Computed values

crystal & symmetry & method & result \\
\hline
Ru$_4$V$_3$Ti & Pmmm & r2SCAN meta-GGA & mean Bader atomic volume of titanium 8.8 Å^3; mean Bader atomic volume of vanadium 9.4 Å^3; mean Bader atomic volume of ruthenium 18.1 Å^3 \\
Au$_2$AgNaBr$_6$ & P1 & r2SCAN+rVV10 & mean Bader atomic volume of sodium 10.3 Å^3; mean Bader atomic volume of silver 20.5 Å^3; mean Bader atomic volume of gold 23.4 Å^3; mean Bader atomic volume of bromine 34.8 Å^3 \\
SrTaO2N & Cc & r2SCAN meta-GGA & B$_0$ 156 GPa \\
NiO & Fm-3m & r2SCAN+U & mean Bader atomic volume of nickel 8.3 Å^3; mean Bader atomic volume of oxygen 10.0 Å^3 \\
SrCr(AsO4)2 & C2/m & r2SCAN+U & electron occupation of the 3d subshell per chromium atom 3.9; occupied Cr 3d band centre relative to the VBM -3.01 eV; electron occupation of the 4s subshell per arsenic atom 0.5; occupied As 4s band centre relative to the VBM -8.70 eV; electron occupation of the 4p subshell per arsenic atom 1.2; occupied As 4p band centre relative to the VBM -4.87 eV \\
GaRhCa & Pnma & r2SCAN meta-GGA & spectral width of the hyperbolic regime 0.00 eV; ⟨ε$_2$^inter⟩ (800–2500 nm) 33 \\
Mg3ZrCu8 & P3m1 & r2SCAN meta-GGA & CIE L* 86; a* value 0.00; b* (CIELAB color) 4; C* value in CIELAB color space 4 \\
Ca3ZnPu2N6 & C2/m & r2SCAN meta-GGA & mean atomic volume 14 A^3/atom \\
Ba2Sr2La2Cu6O13 & Fmm2 & r2SCAN meta-GGA & B/G 2.29; longitudinal elastic wave velocity (v$_l$) 5.34 km/s; transverse acoustic velocity 2.80 km/s; Debye sound velocity v$_D$ 3.14 km/s; Debye temperature 386 K; minimum lattice contribution to the thermal conductivity 1.0 W/mK \\
Zn$_4$Mg$_3$Y & P4/mmm & r2SCAN meta-GGA & E$_{form}$ -0.2 eV/atom \\
BaAuO2 & P63/mmc & r2SCAN meta-GGA & EFG tensor eigenvalue V$_{zz}$ for Ba 15.5 ×10²¹ V/m²; asymmetry parameter of the electric field gradient at Ba 0.00; magnitude of e²qQ/h at the Ba site 88.2 MHz; highest NQR transition frequency for Ba 44.1 MHz; EFG tensor eigenvalue V$_{zz}$ for O 4.60 ×10²¹ V/m²; asymmetry parameter of the electric field gradient at O 0.01 \\
SrAl2Si2 & Pnma & r2SCAN meta-GGA & CIE L* 77; a* value 1; b* (CIELAB color) -4; C* value in CIELAB color space 4 \\
C$_9$H$_6$Br$_3$N & P-1 & r2SCAN+rVV10 & density-of-states mass of conduction electrons 5.9 mₑ; effective DOS N$_c$ (T = 300 K) 3.6e+20 cm^-3; energy offset of the second conduction band from the first 0.03 eV; hole mass 4.4 mₑ; hole density-of-states effective mass 4.5 mₑ; VB effective density of states at 300 K 2.4e+20 cm^-3 \\
Pt$_2$Y$_3$Si$_3$ & Cmcm & r2SCAN meta-GGA & stiffness matrix element C$_{44}$ 60.2 GPa; stiffness matrix element C$_{55}$ 74.4 GPa; stiffness matrix element C$_{66}$ 73.3 GPa \\
GaInMg$_6$ & C2/m & r2SCAN meta-GGA & modulus of rigidity (G) 22.0 GPa; Young modulus 56.8 GPa; Poisson's ratio (μ) 0.29; calculated density 3.22 g/cm3; bulk modulus of elasticity 45.3 GPa; universal anisotropic index 0.11 \\
Ag$_3$Te & Pm-3m & r2SCAN meta-GGA & Fermi-level density of states g(E$_F$) in the presence of SOC 0.20 per eV per atom \\
BiAuPd$_2$ & P4/mmm & r2SCAN meta-GGA & imaginary part of the interband dielectric function at 3 eV 12; imaginary part of the interband dielectric function at 5 eV 6.8 \\
AlTa$_5$Ge$_2$ & I4/mcm & r2SCAN meta-GGA & imaginary part of the interband dielectric function at 0.5 eV 73; imaginary part of the interband dielectric function at 0.75 eV 53; imaginary part of the interband dielectric function at 1 eV 38; imaginary part of the interband dielectric function at 1.25 eV 31; imaginary part of the interband dielectric function at 1.5 eV 26; imaginary part of the interband dielectric function at 2 eV 20 \\
BaPdSi2 & Cmcm & r2SCAN meta-GGA & imaginary part of the interband dielectric function at 3 eV 9.4; imaginary part of the interband dielectric function at 5 eV 7.0 \\
BaZnCm$_2$O$_5$ & I4/mcm & r2SCAN meta-GGA & size of the spin moment μ$_S$ per curium atom with spin-orbit interaction included 6.13 μ_B \\
V4Ru5Pd & P4/mmm & r2SCAN meta-GGA & imaginary part of the interband dielectric function at 3 eV 34; imaginary part of the interband dielectric function at 5 eV 11 \\
RuSr$_2$Rb$_3$O$_6$ & C2/m & r2SCAN shifted to the HSE06 gap & n$_∞$ 1.98; high-frequency dielectric constant ε$_∞$ 3.94; n(589 nm) 2.07; long-wavelength refractive-index anisotropy 0.040; Δn at 589 nm 0.048; Abbe number V$_d$ 13 \\
Ga$_4$Ag$_3$MgCa$_2$ & P-4m2 & r2SCAN meta-GGA & EFG tensor eigenvalue V$_{zz}$ for Ca 1.61 ×10²¹ V/m²; asymmetry parameter of the electric field gradient at Ca 0.26; magnitude of e²qQ/h at the Ca site 1.59 MHz; highest NQR transition frequency for Ca 0.337 MHz; EFG tensor eigenvalue V$_{zz}$ for Mg -0.59 ×10²¹ V/m²; asymmetry parameter of the electric field gradient at Mg 0.00 \\
Ga$_2$Ni$_2$Sr & Fddd & r2SCAN meta-GGA & imaginary part of the interband dielectric function at 3 eV 6.9; imaginary part of the interband dielectric function at 5 eV 5.2 \\
Ga$_5$Zn$_4$Mg$_2$ & Immm & r2SCAN meta-GGA & ρ × λ (worst axis) 12.8 ×10⁻¹⁶ Ω m² \\
RhNa$_2$F$_6$ & P4$_2$/mnm & r2SCAN meta-GGA & energy above the convex hull 0.0 meV per atom; cohesive energy (E$_{coh}$) 3.81 eV/atom; calculated density 3.53 g/cm3 \\
Mo$_3$V$_3$Ti & P-1 & r2SCAN meta-GGA & stiffness matrix element C$_{44}$ 67.6 GPa; stiffness matrix element C$_{55}$ 80.9 GPa; stiffness matrix element C$_{66}$ 72.6 GPa; stiffness matrix element C$_{14}$ 6.5 GPa; stiffness matrix element C$_{15}$ -3.0 GPa; stiffness matrix element C$_{16}$ 1.3 GPa \\
Mo$_4$Nb$_3$Ta$_2$ & P-3m1 & r2SCAN meta-GGA & Ta 5d partial density of states at the Fermi level per eV per Ta atom 0.43; Nb 4d partial density of states at the Fermi level per eV per Nb atom 0.52; Mo 4d partial density of states at the Fermi level per eV per Mo atom 0.55 \\
GeRuSe & Pmn2$_1$ & r2SCAN meta-GGA & energy separation between the two highest valence bands 0.00 eV \\
PbRh$_6$U & P4/mmm & r2SCAN meta-GGA & electron occupation of the 6s subshell per lead atom 1.5; band center ε_6s − E$_F$ of occupied Pb states -9.17 eV; electron occupation of the 6p subshell per lead atom 2.4; band center ε_6p − E$_F$ of occupied Pb states -4.17 eV \\
Cu2NiSiS4 & Fmm2 & r2SCAN meta-GGA & plasma energy 0.75 eV; v$_F$,rms 1.47 ×10⁵ m/s; λ × ρ$_0$ 154 ×10⁻¹⁶ Ω m²; ω$_p$,min 0.62 eV; max. plasma freq. 0.96 eV; product of resistivity and electron mean free path along the most favourable axis 127 ×10⁻¹⁶ Ω m² \\
Ga$_4$Co$_3$ & R-3m & r2SCAN meta-GGA & Co 3d partial density of states at the Fermi level per eV per Co atom 1.09; Ga 4s partial density of states at the Fermi level per eV per Ga atom 0.027; Ga 4p partial density of states at the Fermi level per eV per Ga atom 0.19 \\